DFT results

HfZrO4 (space group Pc), La on Zr's site next to Sc on Hf's site, polar orthorhombic phase, Hf and Zr in alternate (001) planes, charge -1, spin 1/2, about C1 symmetry, nucleus: Zr with 7 O at 2.03 to 2.28 Å, 2.09 Å from the atom with the most spin by PBEsol on HSE06 geometries (remark: this charge is never the stable one; the isotropic part is numerically unsure by about 3 MHz; the isotropic part lacks core polarization) => isotropic hyperfine parameter a for zirconium-91 10.8 MHz
monoclinic ZrO₂ (space group P2₁/c), complex formed by germanium on the zirconium site and lanthanum on the zirconium site, charge 0, spin 1/2, about C1 symmetry, nucleus: Zr with 7 O at 2.06 to 2.21 Å, 2.18 Å from the atom with the most spin by DD-PBE0 on HSE06 geometries (remark: a lower, rearranged state exists; the isotropic part is numerically unsure by about 3 MHz; the isotropic part lacks core polarization) => isotropic hyperfine parameter a for zirconium-91 6.82 MHz